Simulation summary

| formula | space group | theory | remark | result |
|---|---|---|---|---|
| ordered Cd₀.₁₂₅Hg₀.₁₂₅Zn₀.₇₅Te₀.₁₂₅Se₀.₈₇₅ | No. 8 | MACE-MPA-0 (machine-learned potential) | - | Hill-averaged shear modulus G_H 19.80 GPa; Hill Young's modulus E_H 52.45 GPa; highest Gamma-point phonon wavenumber of the calculated cell 217.1 1/cm; excess enthalpy over a mechanical mixture of Cm CdHgZn₆Te₈ and Cm CdHgZn₆Se₈ 9.601 meV per atom; isotropic Poisson ratio (VRH) 0.325; polycrystalline P-wave velocity 3.718 km s⁻¹ |
| FeMnNi₇Pt₂ | No. 8 | MACE-MPA-0 (machine-learned potential) | - | Hill-averaged shear modulus G_H 87.50 GPa; Hill Young's modulus E_H 228.8 GPa; highest Gamma-point phonon wavenumber of the calculated cell 255.8 1/cm; excess enthalpy over a mechanical mixture of C2/m Mn₂Pt₂Ni₇ and C2/m Fe₂Pt₂Ni₇ 0.473 meV per atom; isotropic Poisson ratio (VRH) 0.307; polycrystalline P-wave velocity 5.266 km s⁻¹ |
| C₆MoTa₃Ti₄ | No. 1 | PET-MAD-S 1.6 (machine-learned potential) | - | Hill-averaged shear modulus G_H 117.5 GPa; Hill Young's modulus E_H 295.3 GPa; highest Gamma-point phonon wavenumber of the calculated cell 685.0 1/cm; excess enthalpy over a mechanical mixture of C2/m Ti₂Ta₂C₃ and C2/m Ti₂Mo₂C₃ -0.572 meV per atom; isotropic Poisson ratio (VRH) 0.256; polycrystalline P-wave velocity 6.330 km s⁻¹ |
| CaH₆RuSr | No. 216 | DFT-HSE06 | - | Hill-averaged shear modulus G_H 38.18 GPa; Hill Young's modulus E_H 93.41 GPa; excess enthalpy over a mechanical mixture of Fm-3m Sr₂RuH₆ and Fm-3m Ca₂RuH₆ 11.10 meV per atom; isotropic Poisson ratio (VRH) 0.223; polycrystalline P-wave velocity 5.272 km s⁻¹; polycrystalline shear wave velocity 3.147 km s⁻¹ |
| La3YSn4 | Cm | MACE-MPA-0 (machine-learned potential) | - | Hill-averaged shear modulus G_H 26.29 GPa; Hill Young's modulus E_H 67.89 GPa; highest Gamma-point phonon wavenumber of the calculated cell 141.7 1/cm; excess enthalpy over a mechanical mixture of Cmcm LaSn and Cmcm YSn 15.51 meV per atom; isotropic Poisson ratio (VRH) 0.291; polycrystalline P-wave velocity 3.697 km s⁻¹ |
| Fr2Na3Br5 | C2/m | PET-MAD-S 1.6 (machine-learned potential) | - | Hill-averaged shear modulus G_H 7.89 GPa; Hill Young's modulus E_H 20.23 GPa; isotropic Poisson ratio (VRH) 0.282; polycrystalline P-wave velocity 2.489 km s⁻¹; polycrystalline shear wave velocity 1.371 km s⁻¹; elastic Debye temperature θ_D 137.5 K |
| CdSnTe₄Zn₂ | No. 12 | PET-OMat-S (machine-learned potential) | - | Hill-averaged shear modulus G_H 20.84 GPa; Hill Young's modulus E_H 54.42 GPa; isotropic Poisson ratio (VRH) 0.305; polycrystalline P-wave velocity 3.340 km s⁻¹; polycrystalline shear wave velocity 1.768 km s⁻¹; elastic Debye temperature θ_D 195.7 K |
| AsBiS₃ | No. 62 | DFT-PBEsol | - | Hill-averaged shear modulus G_H 13.48 GPa; Hill Young's modulus E_H 35.58 GPa; isotropic Poisson ratio (VRH) 0.320; polycrystalline P-wave velocity 3.018 km s⁻¹; polycrystalline shear wave velocity 1.553 km s⁻¹ |
| Br₁₈Mg₃MnSn₂ | No. 2 | MACE-MPA-0 (machine-learned potential) | - | Hill-averaged shear modulus G_H 11.54 GPa; Hill Young's modulus E_H 28.23 GPa; highest Gamma-point phonon wavenumber of the calculated cell 234.2 1/cm; excess enthalpy over a mechanical mixture of R-3 MgSnBr₆ and R-3 MgMnBr₆ 3.055 meV per atom; isotropic Poisson ratio (VRH) 0.223; polycrystalline P-wave velocity 2.768 km s⁻¹ |
| Ga₄In₂SSe₂Te₃ | No. 8 | PET-OMat-S+D3(BJ) (machine-learned potential) | - | Hill-averaged shear modulus G_H 12.78 GPa; Hill Young's modulus E_H 32.33 GPa; highest Gamma-point phonon wavenumber of the calculated cell 292.8 1/cm; excess enthalpy over a mechanical mixture of Cm InGa₂Te₂Se and Cm InGa₂S₂Se 13.96 meV per atom; isotropic Poisson ratio (VRH) 0.265 |
| In4AlP2Sb3 | C2 | PET-MAD-S 1.6 (machine-learned potential) | - | Hill-averaged shear modulus G_H 25.90 GPa; Hill Young's modulus E_H 66.75 GPa; isotropic Poisson ratio (VRH) 0.288; theoretical Vickers hardness (H_v, empirical model) 3.912 GPa; polycrystalline P-wave velocity 4.124 km s⁻¹; polycrystalline shear wave velocity 2.249 km s⁻¹ |
| K₂O₄PTl | No. 44 | DFT-PBEsol | - | Hill-averaged shear modulus G_H 15.85 GPa; Hill Young's modulus E_H 41.07 GPa; isotropic Poisson ratio (VRH) 0.296; polycrystalline P-wave velocity 3.458 km s⁻¹; polycrystalline shear wave velocity 1.861 km s⁻¹ |
| ordered BaAg₂Sn₁.₅Ge₀.₅ | No. 38 | PET-MAD-S 1.6 (machine-learned potential) | - | Hill-averaged shear modulus G_H 23.41 GPa; Hill Young's modulus E_H 60.92 GPa; highest Gamma-point phonon wavenumber of the calculated cell 192.1 1/cm; excess enthalpy over a mechanical mixture of I4/mmm BaAg₂Sn₂ and I4/mmm BaAg₂Ge₂ 0.761 meV per atom; isotropic Poisson ratio (VRH) 0.301; polycrystalline P-wave velocity 3.374 km s⁻¹ |
| CoCrP₂ | No. 26 | MACE-MPA-0 (machine-learned potential) | - | Hill-averaged shear modulus G_H 94.30 GPa; Hill Young's modulus E_H 237.2 GPa; isotropic Poisson ratio (VRH) 0.258; polycrystalline P-wave velocity 6.912 km s⁻¹; polycrystalline shear wave velocity 3.947 km s⁻¹; elastic Debye temperature θ_D 572.7 K |
| B₂CoFe₂ | No. 127 | DFT-r2SCAN | doubtful | Hill-averaged shear modulus G_H 157.6 GPa; Hill Young's modulus E_H 388.1 GPa; elastic stiffness coefficient c11 439.6 GPa; elastic stiffness coefficient c12 151.7 GPa; elastic stiffness coefficient c13 162.3 GPa; elastic stiffness coefficient c33 344.1 GPa |
| AuCu₃Ga₄Sc₄ | No. 6 | PET-MAD-S 1.6 (machine-learned potential) | - | Hill-averaged shear modulus G_H 48.05 GPa; Hill Young's modulus E_H 123.1 GPa; highest Gamma-point phonon wavenumber of the calculated cell 249.8 1/cm; excess enthalpy over a mechanical mixture of Pnma ScCuGa and Pnma ScAuGa 4.421 meV per atom; isotropic Poisson ratio (VRH) 0.281; polycrystalline P-wave velocity 4.771 km s⁻¹ |
| ZrCo2Ni4 | I4/mmm | EAM (force field) | - | Hill-averaged shear modulus G_H 51.04 GPa; Hill Young's modulus E_H 138.7 GPa; elastic stiffness coefficient c11 224.8 GPa; elastic stiffness coefficient c12 170.7 GPa; elastic stiffness coefficient c13 97.43 GPa; elastic stiffness coefficient c33 294.3 GPa |
| CsSeTeTi | No. 9 | SevenNet-0 (machine-learned potential) | - | Hill-averaged shear modulus G_H 3.19 GPa; Hill Young's modulus E_H 8.73 GPa; highest Gamma-point phonon wavenumber of the calculated cell 280.2 1/cm; excess enthalpy over a mechanical mixture of C2/c CsTiTe₂ and C2/c CsTiSe₂ 7.261 meV per atom; isotropic Poisson ratio (VRH) 0.369; polycrystalline P-wave velocity 1.964 km s⁻¹ |
| MoNb₂W₈ | No. 12 | PET-MAD-S 1.6 (machine-learned potential) | - | Hill-averaged shear modulus G_H 103.7 GPa; Hill Young's modulus E_H 266.1 GPa; isotropic Poisson ratio (VRH) 0.283; polycrystalline P-wave velocity 4.595 km s⁻¹; polycrystalline shear wave velocity 2.527 km s⁻¹; elastic Debye temperature θ_D 330.8 K |
| BiHf₂Sb₅ | No. 8 | PET-OMat-S (machine-learned potential) | - | Hill-averaged shear modulus G_H 26.75 GPa; Hill Young's modulus E_H 71.36 GPa; highest Gamma-point phonon wavenumber of the calculated cell 163.2 1/cm; excess enthalpy over a mechanical mixture of Cmcm HfBi₃ and Cmcm HfSb₃ 6.520 meV per atom; isotropic Poisson ratio (VRH) 0.334; polycrystalline P-wave velocity 3.372 km s⁻¹ |
| As₂NiSrTi | No. 119 | MACE-MPA-0 (machine-learned potential) | - | Hill-averaged shear modulus G_H 28.93 GPa; Hill Young's modulus E_H 76.05 GPa; elastic stiffness coefficient c11 126.0 GPa; elastic stiffness coefficient c12 46.32 GPa; elastic stiffness coefficient c13 45.68 GPa; elastic stiffness coefficient c33 93.29 GPa |
| HfLu₂N₄Sc₂ | No. 8 | PET-OMat-S (machine-learned potential) | - | Hill-averaged shear modulus G_H 111.5 GPa; Hill Young's modulus E_H 270.6 GPa; highest Gamma-point phonon wavenumber of the calculated cell 553.9 1/cm; excess enthalpy over a mechanical mixture of I4/m Sc₄HfN₄ and I4/m Lu₄HfN₄ 13.06 meV per atom; isotropic Poisson ratio (VRH) 0.213; polycrystalline P-wave velocity 5.825 km s⁻¹ |
| AgCaCu₄ | No. 119 | SevenNet-0 (machine-learned potential) | - | Hill-averaged shear modulus G_H 31.59 GPa; Hill Young's modulus E_H 85.43 GPa; elastic stiffness coefficient c11 132.2 GPa; elastic stiffness coefficient c12 78.45 GPa; elastic stiffness coefficient c44 35.20 GPa; isotropic Poisson ratio (VRH) 0.352 |
| Mo₈W | No. 139 | PET-OMat-S (machine-learned potential) | - | Hill-averaged shear modulus G_H 114.8 GPa; Hill Young's modulus E_H 298.9 GPa; elastic stiffness coefficient c11 443.1 GPa; elastic stiffness coefficient c12 156.9 GPa; elastic stiffness coefficient c13 156.4 GPa; elastic stiffness coefficient c33 443.4 GPa |